[r2SCAN on HSE06 geometries] AlN, Co at the Al position, charge -2, spin 1, about C1 symmetry, nucleus: Al with 4 N at 1.81 to 1.94 Å, 3.01 Å from the atom with the most spin (remark: the isotropic part lacks core polarization): ²⁷Al isotropic hyperfine coupling constant = 2.14 MHz, ²⁷Al anisotropic hyperfine constant b (A∥ = a + 2b) = 0.81 MHz